According to r2SCAN+rVV10, a surface O atom (bonded to 3 Ti, and to Mo of the adsorbate; 0.1 Å below the adsorbate-free surface's top heavy atom) beside intact adsorbed MoF6 on clean anatase TiO₂(101) (areal coverage of 0.86 per square nanometer) (remark: at best metastable, as a reacted form is lower) has a shortest bond length O-Ti of 2.11 Å, a longest bond length O-Ti of 2.37 Å and a bond length O-Mo (to the adsorbate) of 2.07 Å.